stannite-type Cu2HgGeS4, sheared by +1.12% between the [001] and [110] axes by r²SCAN+SOC => calculated smallest direct gap 0.302 eV; vs experimental value: unstrained Cu2HgGeS4 (high-temperature orthorhombic, Pmn21): band gap 1.6 eV
Cu3Zn [P-6m2] by DFT (PBEsol) => energy of formation -0.02 eV/atom; vs experimental value: Cu3Zn (phase not stated): formation enthalpy -30.1 kJ/mol (298 K)
AlB2-type ZrB2 by AM05+SOC => density of states within about 0.4 eV of the Fermi level 0.105 states/eV per atom
PtPdSi4 (platinum palladium silicide) [P4/mmm, #123] by hybrid DFT (HSE06) (remark: without LO-TO splitting) => top optical phonon 415 cm-1